Simulation summary

* Ag3VS4 (P-43m): HSE06 calculated least direct gap 1.97 eV, calculated band gap with spin-orbit coupling 1.71 eV
* triclinic Cu2Fe3V(PO4)6 (P1): HSE06 calculated least direct gap 2.41 eV
* K3IF8 (I4/mmm): HSE06 calculated least direct gap 5.62 eV, calculated band gap with spin-orbit coupling 4.92 eV, calculated least direct gap with spin-orbit coupling 5.07 eV
* monoclinic CaZnIrO5 (C2/c): HSE06 calculated least direct gap 1.57 eV
* Y6AgGe2S14 (P1): HSE06 calculated least direct gap 0.84 eV
* orthorhombic lead manganese tungstate (Pnma): HSE06 calculated least direct gap 3.12 eV, calculated band gap with spin-orbit coupling 2.98 eV
* TiSnSe3 (Pnma): HSE06 calculated least direct gap 0.63 eV, calculated band gap with spin-orbit coupling 0.58 eV, calculated least direct gap with spin-orbit coupling 0.60 eV
* triclinic C20H14Co (P-1): HSE06 calculated least direct gap 1.83 eV
* trigonal PbMnOsO6 (P-31c): HSE06 calculated least direct gap 0.42 eV
* monoclinic LaPa3N6 (P21/m): HSE06 calculated least direct gap 2.00 eV, calculated band gap with spin-orbit coupling 1.64 eV, calculated least direct gap with spin-orbit coupling 1.97 eV
* trigonal Cs3AgMg2Cl8 (P-3m1): r²SCAN+rVV10 calculated least direct gap 4.21 eV
* triclinic C17H15N5O2 (P1): r²SCAN+rVV10 calculated least direct gap 1.91 eV
* rhombohedral RbLiB2Br8 (R-3): HSE06 calculated least direct gap 5.99 eV, calculated band gap with spin-orbit coupling 5.84 eV, calculated least direct gap with spin-orbit coupling 5.94 eV
* SrCuF6 (P-1): HSE06 calculated least direct gap 1.95 eV
* antiperovskite Na3OCl: HSE06 calculated least direct gap 3.58 eV, calculated band gap with spin-orbit coupling 3.57 eV
* RbK3P2O7 (C2221): HSE06 calculated least direct gap 5.94 eV, calculated band gap with spin-orbit coupling 5.94 eV